DFT results

Formula; Symmetry; Theory; Shear modulus [GPa]; Young's modulus [GPa]
AlSr2SbO6; Fm-3m; r2SCAN+rVV10; 122; 299
Be4CaCN2; Amm2; DFT-r2SCAN; 74; 192
Mo6La4O19; I23; DFT-r2SCAN; 68; 169
FeSiO4; C2/c; r2SCAN+U; 68; 170